Computed values

Ba3HfTi2O9 (Pmm2) by SCAN -> conduction-band effective mass 0.86 m₀
MgZrO3 (magnesium zirconate) (Cm) by vdW-DF2 -> conduction-band effective mass 1.55 m₀